crystal, functional, remark, "adatom adsorption energy E_ads (gas-phase atom as zero, negative if bound) [eV]"
a single Mo adatom on two layers of pseudomorphic Au on Ru(0001), r²SCAN+rVV10, this method missed its lab check on metal adatoms; the added element's arrangement is assumed, -2.681